Simulation summary

Calculations on Nb2VC2 (C2/c) with DFT-r2SCAN yield a G of 116 GPa and a tensile modulus of 298 GPa.
With DFT-r2SCAN, we obtain for Pb2HgO2(SO4) (P-1) a G of 13 GPa and a tensile modulus of 34 GPa.
Calculations on Zr5SiSb3 (P6_3/mcm) with DFT-r2SCAN yield a G of 75 GPa and a tensile modulus of 186 GPa.
Calculations on Zr5Sn3O (P63/mcm) with DFT-PBEsol yield a G of 72 GPa and a tensile modulus of 184 GPa.
With r²SCAN+rVV10, we obtain for PrIrI (P-3m1) a G of 17 GPa and a tensile modulus of 45 GPa.
With r²SCAN+rVV10, we obtain for Bi2O2Se (I4/mmm) a G of 33 GPa and a tensile modulus of 89 GPa. In experiments on it, the Young's modulus is 59.9 GPa.
Calculations on LiPr2Ir2 (Immm) with DFT-PBEsol yield a G of 29 GPa and a tensile modulus of 77 GPa.
With r²SCAN+rVV10, we obtain for In6WO12 (R-3) a G of 70 GPa and a tensile modulus of 186 GPa.
With DFT-r2SCAN, we obtain for VNi2Ir (P4/mmm) a G of 136 GPa and a tensile modulus of 348 GPa.
With DFT-r2SCAN, we obtain for W3B (Cmcm) a G of 138 GPa and a tensile modulus of 364 GPa.
With DFT-r2SCAN, we obtain for LiSc2O3 (Cmmm) a G of 119 GPa and a tensile modulus of 292 GPa.
Calculations on Cu2InBS4 (I-4) with DFT-r2SCAN yield a G of 39 GPa and a tensile modulus of 103 GPa.
With DFT-r2SCAN, we obtain for Ti5AlPb2 (I4/mcm) a G of 63 GPa and a tensile modulus of 157 GPa.
With DFT-r2SCAN, we obtain for Chevrel-phase SmMo6S8 a G of 49 GPa and a tensile modulus of 125 GPa.
Calculations on Y2GaSe (Cmcm) with DFT-r2SCAN yield a G of 51 GPa and a tensile modulus of 126 GPa.
With r²SCAN+rVV10, we obtain for Rb2ZrSe3 (C2/c) a G of 8 GPa and a tensile modulus of 22 GPa.
Calculations on Ho2Mn2O7 (Fd-3m) with DFT-r2SCAN yield a G of 125 GPa and a tensile modulus of 314 GPa.
With DFT-r2SCAN, we obtain for Hf3Ga2Sb (Pbcm) a G of 72 GPa and a tensile modulus of 183 GPa.
With DFT-r2SCAN, we obtain for TiNbB2 (Amm2) a G of 199 GPa and a tensile modulus of 469 GPa.
Calculations on delafossite AgInO2 (R-3m) with r²SCAN+rVV10 yield a G of 30 GPa and a tensile modulus of 84 GPa.
Calculations on ScGe (Cmcm) with DFT-r2SCAN yield a G of 64 GPa and a tensile modulus of 158 GPa.
Calculations on Ti8O13 (R-3) with r²SCAN+U+rVV10 yield a G of 66 GPa and a tensile modulus of 175 GPa.
Calculations on CoNiSi2 (P21/m) with DFT-r2SCAN yield a G of 83 GPa and a tensile modulus of 217 GPa.
With r²SCAN+U, we obtain for Ca2V2O7 (C2/m) a G of 32 GPa and a tensile modulus of 84 GPa.
With DFT-r2SCAN, we obtain for HfZr2Ir (I-42m) a G of 31 GPa and a tensile modulus of 86 GPa.
With DFT-r2SCAN, we obtain for PtSnBi (P2/m) a G of 26 GPa and a tensile modulus of 70 GPa.
With DFT-r2SCAN, we obtain for Sr3MnRuO7 (Cmcm) a G of 78 GPa and a tensile modulus of 194 GPa.
With DFT-r2SCAN, we obtain for Zr3Se (P4_2/n) a G of 54 GPa and a tensile modulus of 140 GPa.
With DFT-r2SCAN, we obtain for Hf3AuN (Cmcm) a G of 93 GPa and a tensile modulus of 239 GPa.
With DFT-r2SCAN, we obtain for Li4EuIn (F-43m) a G of 13 GPa and a tensile modulus of 33 GPa.
With DFT-r2SCAN, we obtain for DyEr3 (P63/mmc) a G of 31 GPa and a tensile modulus of 76 GPa.
With r²SCAN+rVV10, we obtain for BaCu3Se3 (Pm-3n) a G of 7 GPa and a tensile modulus of 21 GPa.